Computed values

Within r2SCAN, Ag1 C1 Cu1 [#10] is found to have a theoretical bandgap of 0.0 eV.
CuSc2TeO6 [P42/mnm] was studied in r2SCAN+rVV10, where its theoretical bandgap equals 0.0 eV.
Ga2 Ge1 Mg1 N4 [#160] was studied in r2SCAN, where its theoretical bandgap equals 0.9 eV.
Within r2SCAN, AgCuAl2S4 [Pc] is found to have a theoretical bandgap of 2.3 eV.
Within r2SCAN, cobalt monoboride [#141] is found to have a theoretical bandgap of 0.0 eV. Experiment gives CoB (Pnma) a band gap of 0 eV (a metal, no gap).
Ge3 Sb4 [#215] was studied in r2SCAN+rVV10, where its theoretical bandgap equals 0.0 eV.
Within r2SCAN+rVV10, Cl1 S1 V1 [#12] is found to have a theoretical bandgap of 0.6 eV.
Within r2SCAN+U, Co1 Cs1 Cu4 F18 Mg1 [#47] is found to have a theoretical bandgap of 1.1 eV.
As1 Cu1 In1 O5 [#2] was studied in r2SCAN+rVV10, where its theoretical bandgap equals 1.2 eV.
Al1 Fe2 Ga1 [#139] was studied in r2SCAN, where its theoretical bandgap equals 0.0 eV.
La1 Te2 Tl1 [#225] was studied in HSE06 with spin-orbit coupling, where its theoretical bandgap equals 0.9 eV.
B6 H24 Nd1 Sc1 [#202] was studied in r2SCANh (remark: 4f levels left out), where its theoretical bandgap equals 5.2 eV.
Within HSE06, Cs2 F6 In1 Sc1 [#225] is found to have a theoretical bandgap of 5.0 eV.
Co3RhSi2 [P21/m] was studied in r2SCAN, where its theoretical bandgap equals 0.0 eV.
orthorhombic vanadia [#59] was studied in r2SCAN+rVV10, where its theoretical bandgap equals 2.0 eV. Measurements on V2O5 (Pmmn) find a band gap of 2.3 eV.
Co1 Ru1 Te6 W1 [#4] was studied in r2SCAN+rVV10, where its theoretical bandgap equals 0.0 eV.
Within HSE06, As1 Cu1 Se1 Te1 [#156] is found to have a theoretical bandgap of 1.0 eV.
Within HSE06, I1 Te2 Tl5 [#140] is found to have a theoretical bandgap of 0.7 eV.
Within HSE06, Li4Si3(BF4)4F12 [I-43m] is found to have a theoretical bandgap of 9.6 eV.
Co13 Cu5 O24 [#5] was studied in r2SCAN+U, where its theoretical bandgap equals 1.2 eV.
Ba3MgO4 [Cmcm] was studied in r2SCAN, where its theoretical bandgap equals 2.4 eV.
Within HSE06, B1 Cs7 O12 Pb7 [#146] is found to have a theoretical bandgap of 2.7 eV.
Within r2SCAN+U, Cr1 Ga1 Ni1 O4 [#74] is found to have a theoretical bandgap of 2.6 eV.
Cs2LiYF6 [Fm-3m] was studied in HSE06, where its theoretical bandgap equals 9.7 eV.
Within r2SCAN, Ba1 La1 O5 Sb1 [#14] is found to have a theoretical bandgap of 3.8 eV.
Hg1 P1 Rb2 [#194] was studied in HSE06, where its theoretical bandgap equals 1.7 eV.
Within r2SCAN, O7 Ta2 Zn2 [#2] is found to have a theoretical bandgap of 3.7 eV.
Within HSE06+D3, Fe2 S5 Sb1 Sc1 [#11] is found to have a theoretical bandgap of 1.6 eV.
Within r2SCAN, zircon-type bismuth orthovanadate is found to have a theoretical bandgap of 2.9 eV.
Within r2SCAN, La2 O5 Sr2 [#164] is found to have a theoretical bandgap of 3.7 eV.
Within HSE06, O5 Rh1 Sr2 [#62] is found to have a theoretical bandgap of 1.6 eV.
Within r2SCAN, C1 La1 Mn2 Si1 [#63] is found to have a theoretical bandgap of 0.0 eV.